| compound | space group | case | theory | energy relative to the Cmc21 ordering [meV atom⁻¹] |
|---|---|---|---|---|
| BaCaHgP2 | P1 | P1 order with 64% unlike pairs | DFT (PBEsol) | 72.73 |